DFT results

According to r²SCAN+rVV10, a surface Hf atom (bonded to 6 O, and to I of the adsorbate; 1.6 Å below the adsorbate-free surface's top heavy atom; one of 3 alike) beside intact adsorbed HfI4 on OH-terminated m-HfO2(-111) (terminal OH: 2.3 nm⁻², bridging OH: 2.3 nm⁻²) (adsorbed at an areal density of 0.76/nm²) (remark: at best metastable, as a reacted form is lower; a bond of the surface opens) has a shortest Hf-O bond distance of 2.02 Å, a max. Hf-O bond distance of 2.22 Å and a surface–adsorbate Hf–I bond length of 3.41 Å.

According to r²SCAN+rVV10, a Hf atom (bonded to 4 O) of gaseous tetraethoxohafnium (Hf(OEt)4) (free gas-phase molecule) has a shortest Hf-O bond distance of 1.91 Å and a max. Hf-O bond distance of 1.92 Å.